{"formula": "ZnTa₁₅Si₆N₂₄", "sg": "P-62m, #189", "xc": "r2SCAN meta-GGA", "volume [Å³ per atom]": 11.0}
{"formula": "Ni₇CuGe₂Si₂", "sg": "Pm, #6", "xc": "r2SCAN meta-GGA", "volume [Å³ per atom]": 11.2}